First-principles data

r2SCAN+U predicts that NaLaNiRuO6 (R3) (element: Na) has a computed band gap after complete Na removal of 0.00 eV.
r2SCAN+U gives NaMnBO<sub>3</sub> (#15) a computed band gap after complete Na removal of 1.59 eV.